First-principles data

Q: What does r2SCAN give for orthorhombic Ga2Zn2Ag7 (Imm2, No. 44)?
A: The density of states within about 0.4 eV of the Fermi level is 0.244 states/eV per atom.